First-principles data

cubic Laves phase ZrCo2, +0.5% biaxial strain in the (001) plane; HSE12; calculated E_gap 0.00 eV
AgAuCl4 [C2/m], +1.5% uniaxial strain along [001]; rev-vdW-DF2; calculated E_gap 0.44 eV
TiS2 (titanium disulfide) [P42/mnm]; DFT-PBEsol; calculated E_gap 0.00 eV [expt.: TiS2 (C6 (CdI2 type), P-3m1): optical gap 0.7 eV (298 K, near-stoichiometric, slightly Ti-rich)]
VPt2S2Se4 [P3m1], spins alternating (10-10) planes; HSE06+D3(BJ); calculated E_gap 0.00 eV